Within mTASK, a (110) film of BeGeN2 (about 7 Å thick (on the ordered crystal's own axes), with Mg for the outermost Be) is found to have an ionization energy of 4.09 eV.